According to DFT-PBE, a neutral vacancy on the Cu sublattice in B2 PdCu (32-site supercell, μ_Cu at the Cu-rich limit) has a formation energy E_f of 1.39 eV.